DFT results

formula  symmetry  case  theory  remark  result
Ga3AlPAs3  Pmm2  +1.5% biaxial strain in the (001) plane  DFT-PBEsol  doubtful  mean electronic relative permittivity 12.19; long-wavelength refractive index (mean over directions) 3.492
TaTi5C4Si2  #156  -  hybrid DFT (HSE06)  doubtful: it includes the strain energy of another functional's geometry  energy of formation -0.94 eV/atom
Bi4As2SeS3  #8  -  DFT-PBEsol  -  volume 25.3 Å³/atom
TiWCoCu  #47  -  HISS  -  density of states within about 0.2 eV of the Fermi level 0.564 states/eV per atom; mean Fermi velocity 4.610 10⁵ m/s; shear modulus (Hill average) 78.43 GPa; Young's modulus (Hill average) 208.9 GPa; Poisson's ratio (Hill average) 0.332; longitudinal speed of sound in a polycrystal 5.261 km/s
Al4AsS3  #139  -  DFT (r2SCAN)  -  density of states within about 0.2 eV of the Fermi level 0.318 states/eV per atom
Al4SbN3  #4  -  MS1  -  volume 14.4 Å³/atom
HfTi2Li3  #123  -  DFT-PBEsol  -  energy of formation 0.52 eV/atom
Ti4CN3  I4/mmm  -  DFT (r2SCAN)  -  density 5.288 g/cm³; mean distance to the nearest neighbour 2.107 Å; lattice constant a 4.248 Å; lattice constant c 8.542 Å; mean distance from the Ti site to its 6 nearest neighbours 2.128 Å
BiTeF  #156  under uniaxial strain of +1.6% in the [11-20] direction  r2SCAN+D3(BJ)  without LO-TO splitting  top optical phonon 178 cm-1
ScInSb2Se6  Pm  -  DFT (LDA)  -  volume 25.2 Å³/atom
ZnGeTe2  R3m  -  rev-vdW-DF2  -  bulk modulus 39 GPa
BaAgSn  #187  -  AM05  doubtful  density of states within about 0.2 eV of the Fermi level 0.393 states/eV per atom